First-principles data

| compound | system | method | remark | result |
|---|---|---|---|---|
| bare anatase TiO2(101) | reaction MoO2Cl2 → MoO2Cl* + Cl* (dissociative adsorption), 1.16 nm² cell | ωB97M-V//r²SCAN+rVV10 | not checked against measurements | adsorption energy before reaction (negative if bound) -1.53 eV; reaction energy (from the separated reactants to the product) -1.73 eV |
| Si(100) 2×1 with both atoms of every dimer bearing one Br | etch step (*Si)2(*SiBr)SiBr + H(g) → Si-H-Si, with the radical bridging the two atoms whose bond has parted (H• breaking the Si-Si back bond), 1.18 nm² cell | HSE06-D3(BJ)//r²SCAN+rVV10 | not checked against measurements | adsorption energy before reaction (negative if bound) -0.03 eV; reaction energy (from the separated reactants to the product) -0.66 eV |
| α-cristobalite SiO2(101) with 4.9 single silanols per nm² | reaction Ru(chd)(CO)3 → Ru(chd)(CO)2* + CO (neutral ligand's displacement; chd = 1,3-cyclohexadiene), 1.63 nm² cell | r²SCAN+rVV10 | not checked against measurements | adsorption energy before reaction (negative if bound) -0.65 eV; reaction energy (from the separated reactants to the separated products) 0.92 eV; reaction energy (from the separated reactants to the separated products, at the best site found) 0.74 eV; reaction energy (from the separated reactants to the adsorbed products, before desorption) 0.73 eV; desorption energy of the gaseous product 0.19 eV |
| β-Si3N4(0001) with 6.0 NH2 and 6.0 NH per nm² | etch step (*N)2SiF2 + H2S(g) → (*N)SiF2(SH) + *NH (H2S breaking the Si-N back bond; once the site has reacted with 1 HF; the site also has a dative bond to *NH2), 1.50 nm² cell | RPBE//r²SCAN+rVV10 | not checked against measurements | adsorption energy before reaction (negative if bound) -0.03 eV; reaction energy (from the separated reactants to the product) 0.44 eV |
| Ge-monolayer-covered Si(001)-(2×1), H-terminated except at the reaction site | reaction B2H6(g) → BH3* + BH3(g) (dissociative adsorption) at the two atoms of one dimer (bare Ge and bare Ge), 2.36 nm² cell | HSE06-D3(BJ)//r²SCAN+rVV10 | not checked against measurements | adsorption energy before reaction (negative if bound) -0.43 eV; reaction energy (from the separated reactants to the separated products) 0.55 eV |
| AlN(000-1) with adsorbed H | reaction H(g) + H* → H2(g) (abstraction by a radical) at a surface N atom, H on three top atoms in four, 1.00 nm² cell | RPBE//r²SCAN+rVV10 | not checked against measurements | adsorption energy before reaction (negative if bound) 0.06 eV; reaction energy (from the separated reactants to the separated products) -0.05 eV; reaction energy (from the separated reactants to the adsorbed products, before desorption) -0.02 eV; desorption energy of the gaseous product -0.03 eV |
| GaN(000-1) with adsorbed H | reaction H(g) + H* → H2(g) (abstraction by a radical) at a surface N atom, H on three top atoms in four, 1.05 nm² cell | HSE06-D3(BJ)//r²SCAN+rVV10 | not checked against measurements | adsorption energy before reaction (negative if bound) -0.03 eV; reaction energy (from the separated reactants to the separated products) 0.31 eV; reaction energy (from the separated reactants to the adsorbed products, before desorption) 0.23 eV; desorption energy of the gaseous product 0.09 eV |
| hydroxylated m-HfO2(001) with 7.6 bridging OH groups per nm² | reaction O-H* + ZrCp(NMe2)3 → O-Zr(C5H5)(NMe2)2* + HNMe2 (first ligand exchange), 1.06 nm² cell | HSE06-D3(BJ)//r²SCAN+rVV10 | not checked against measurements | adsorption energy before reaction (negative if bound) -1.57 eV; reaction energy (from the separated reactants to the separated products) -2.14 eV; reaction energy (from the separated reactants to the separated products, at the best site found) -2.61 eV; reaction energy (from the separated reactants to the adsorbed products, before desorption) -1.82 eV |